First-principles data

PBE0 gives Hf3GeSi4O16 in P1 (remark: doubtful: it includes the strain energy of another functional's geometry) an alloy formation enthalpy from the P21 parent compounds HfSiO4 and GeSiO4 of -5.990 meV/atom.